Simulation summary

CuCdAuSiTe4 (I-4), temperature: 300 by PBEsol (remark: without scattering by electrons) → maximum directional κ$_{lat}$ at T = 300 K from the phonon BTE with PBEsol force constants 1.07 W/mK, PBEsol-BTE mean phonon thermal conductivity at 300 K neglecting phonon-isotope scattering 1.00 W/mK, κ$_{lat}$ (a axis, 300 K, PBEsol BTE) 1.07 W/mK, κ$_{ph}$,b (300 K, PBEsol BTE) 1.07 W/mK, PBEsol phonon thermal conductivity in the c direction at 300 K from the Boltzmann transport equation 0.82 W/mK
MgSnP2 (I-42d) by DD-RSH-CAM with spin-orbit coupling → calculated energy gap 2.24 eV
AgAl$_{3}$As$_{2}$Te$_{2}$ (P$\bar{4}$m2, no. 115) by r2SCAN, static, by perturbation theory → largest zero-frequency second-harmonic coefficient d for co-polarized fields 26.27 pm/V, static powder d$_{eff}$ 19.23 pm/V
Ca$_{2}$Cu(PO$_{4}$)$_{2}$ (C2/m, no. 12) by HSE06 (remark: relaxed again into space group P-1, with a line 84% as strong at 1051 cm⁻¹) → position of the strongest IR peak (HSE06) 1005 cm^-1
Si3C (P-4m2), (111) surface by r2SCAN → surface energy per unit area 1.10 J/m^2
SrCu$_{2}$O$_{2}$ (I4$_{1}$/amd, no. 141), compare: mixture by PBEsol → PBEsol equilibrium volume 14.29 Å³/atom, E$_{f}$ (PBEsol) -1.399 eV per atom
Hf$_{6}$C$_{5}$N (C2/m, no. 12) by r2SCAN → modulus of rigidity 205 GPa, E 485 GPa
Ba$_{2}$V$_{2}$O$_{7}$ (barium pyrovanadate) (P$\bar{1}$, no. 2) by r2SCANh → volume 16.3 Å³/atom
Li2HgGeO4 (I-42m, No. 121) by r2SCAN, for one domain at 0 K → unsigned longitudinal piezoelectric modulus d in the c direction 0.0 pC/N
stannite-type Cu$_{2}$CdSiTe$_{4}$, temperature: 300, mass of: Si, mass: 128.0 by Boltzmann equation in r2SCAN, with Si's mass set to 128 → κ$_{l}$,avg (300 K, BTE, r2SCAN, mass of one element modified) 4.90 W/mK, lattice thermal conductivity along the most conductive direction at 300 K (BTE, r2SCAN, atomic mass of one element changed) 5.20 W/mK, lattice thermal conductivity along the least conductive direction at 300 K (BTE, r2SCAN, one element's atomic mass modified) 4.31 W/mK, κ$_{lat}$ anisotropy ratio (max/min) at 300 K from the r2SCAN phonon BTE with mass substitution on a single element 1.20, mean phonon thermal conductivity of the isotopically pure crystal at 300 K from the Boltzmann transport equation in r2SCAN, with the mass of one element altered 4.96 W/mK, r²SCAN BTE mode-averaged phonon linewidth normalized by frequency at 300 K with mass substitution on one element 1.71 %
Ag2CuP4O12 (C2/c) by r2SCAN+U → modulus of rigidity 23 GPa, E 60 GPa
chalcopyrite silver aluminum sulfide by r2SCAN → r2SCAN Boltzmann-transport lattice thermal conductivity κ$_{l}$ along the best-conducting direction at 300 K 1.14 W/mK, r2SCAN isotope effect P = (κ$_{pure}$ − κ$_{nat}$)/κ$_{nat}$ on the lattice thermal conductivity at 300 K 0.43 %
NaIrP (P4/nmm) by r2SCAN → enthalpy of formation -0.57 eV per atom
SrV$_{2}$O$_{5}$ (Pmmn, no. 59), gap: G0W0, wavelength: 193, period: 100, width: 30, height: 150 by r2SCAN+U with the gap of VASP's G0W0@r2SCAN, with independent particles → 193 nm refractive index (RI) of the film 2.57, Im(ñ) of the film at 193 nm 0.88
Sr2GaSbO6 (R-3) by r2SCAN+rVV10 → enthalpy of formation -2.55 eV per atom
Ca$_{6}$AuGa (P2$_{1}$/m, no. 11), gap: HSE06, wavelength: 248, period: 100, width: 30, height: 150 by Meep, on r2SCAN → wire grid polarizer contrast ratio at 248 nm 13.8 dB, transmission of the wire grid at 248 nm 44 %
BaLa2ZnO5 (I4/mcm) by r2SCAN, quasi-harmonic to first order → r2SCAN-calculated average linear thermal expansivity at T = 300 K 13.8 ppm/K, linear thermal expansivity α averaged from 300 K to 1000 K using the r2SCAN meta-GGA 14.7 ppm/K, average Grüneisen parameter at 300 K (r2SCAN) 2.04, r2SCAN thermal pressure coefficient at 300 K 4.78 MPa/K
moganite (silica) by r2SCAN → r2SCAN Boltzmann-transport lattice thermal conductivity κ$_{l}$ along the best-conducting direction at 300 K 7.57 W/mK
NiRh$_{2}$ (Pnma, no. 62) by r2SCAN → highest magnetic moment on any atom 0.96 μ_B, μ_0M_s 0.66 T, modulus of the electron spin polarization P(E$_{F}$) 4 %, min(E$_{non}$-FM) − E$_{FM}$ 30 meV per magnetic atom
triclinic CuWO4 (P-1) by r2SCAN → enthalpy of formation -1.79 eV per atom; vs lab value: formation enthalpy -1105 kJ/mol (298 K)
Fe$_{3}$Co$_{4}$Si (I4/mmm, no. 139) by r2SCAN+DMFT at 600 K with a fixed double counting, paramagnetic, with an assumed rate for phonons → ρ$_{DMFT}$(600 K) 138 μΩ cm, DFT+DMFT thermopower S(600 K) -19.9 uV/K
Sc$_{2}$Fe$_{3}$Co (R$\bar{3}$m, no. 166) by r2SCAN → magnetization M 1.13 Bohr magnetons per atom
HfTiN (Cmmm) by r2SCAN → D$_{calc}$ 9.64 g cm⁻³, E$_{hull}$ (compound itself excluded from the hull) 19 meV/atom, cohesive energy E$_{c}$ 6.67 eV per atom, DOS at the Fermi level 0.42 per eV per atom
sillenite Bi$_{12}$GaO$_{20}$ by r2SCAN → volume 15.7 Å³/atom